Computed values

## Sb2Te3, primary Sb recoil, Bi2Te3-type, 6 Te nearest neighbours, 140 atoms, 0 K, lattice fixed at r2SCAN+rVV10, PKA launched about 3° off [10-10], 42° away from a bonded neighbour, passing 2.1 Å from the Te atom lying 2.4 Å ahead, one run with an 9.95 eV PKA
PBEsol on r2SCAN geometries results
remark: not checked against measurements
stored energy E_stored of the displacement damage after structural relaxation: 1.01 eV

## gallium antimonide GaSb in F-43m, #216, primary Sb recoil, E_PKA = 11.9 eV, one run, T = 0 K, 144 atoms, CN = 4 (Ga), initial velocity along [0.32 -0.48 1], 26° off the PKA→bonded neighbor vector, impact parameter b = 1.2 Å to Ga 2.4 Å ahead
RPBE on r2SCAN geometries results
remark: not checked against measurements
stored energy E_stored of the displacement damage after structural relaxation: 3.14 eV